Simulation summary

| Formula | Symmetry | System | Method | Outward displacement from the bulk site (normal to the vicinal surface) [Å] | Mean change in its bond lengths from the bulk [%] | Centre of its occupied d states (relative to the Fermi level) [eV] | Atomic magnetic moment [μB] |
|---|---|---|---|---|---|---|---|
| Co | P6_3/mmc | [-12-10]-oriented step edge on the (10-10) face, vicinal surface: (20-21), unreconstructed, step height: one layer, terrace width: 7.9 Å, terrace termination: short d12, edge termination: lowest PBEsol energy, min. CN: 8 (Co), reported site: Co with CN 9, r_cut = 2.92 Å | DFT-PBEsol | 0.01 | -0.3 | -2.06 | 1.74 |